DFT results

With HSE06-D3(BJ)//r2SCAN+rVV10, we obtain for the reaction O-VOCl2* + H2O → O-VOCl(OH)* + HCl (co-reactant's ligand exchange; following O-H* + VOCl3 → O-VOCl2* + HCl; the grafted V is bonded to one O of the surface) on α-cristobalite SiO₂(101) surface with a single-silanol density of 4.9 nm⁻² (1.63 nm² surface cell) (remark: r2SCAN+rVV10 missed its lab check on barriers) an activation energy from the adsorbed state of 0.76 eV, an E_TS relative to separated reactants of 0.08 eV, a barrier for the back reaction of the adsorbed products of 0.38 eV and an effective energy barrier including the desorption step (largest climb from any state to any later state) of 0.88 eV.